Within TASK, interstitial O near the interface of nitrided SiO2 on Si(110) (1.9 Å into the Si from interface 1, bonded to 2 Si at charge 0) (remark: one site in one model; shallow levels aren't counted) is found to have an equilibrium charge state for any Fermi level position in the Si gap of 0.00 e.